First-principles data

ordered Mg0.5Hg0.25Cd0.25Se (space group I-42m); r2SCAN+rVV10; vibrational free energy (50 K): 27 meV/atom; vibrational free energy (100 K): 20 meV/atom; vibrational free energy (200 K): -4 meV/atom; vibrational free energy (298 K): -40 meV/atom; vibrational free energy (600 K): -193 meV/atom; vibrational free energy (1000 K): -454 meV/atom
Ba2ZnSc(BO3)3 (space group P-1), 300 K; r2SCAN; frequency below which heat is carried (50%): 45 cm-1; frequency below which heat is carried (90%): 123 cm-1
jimboite (Mn3(BO3)2), 300 K; r2SCAN+U; frequency below which heat is carried (50%): 69 cm-1; frequency below which heat is carried (90%): 204 cm-1
Ca2AsPO7 (space group Cm); HSE06; electronic permittivity: 2.67; refractive index: 1.63; birefringence: 0.032; reflectance below the gap: 0.058; electronic polarisability: 12.8 Å³ per formula unit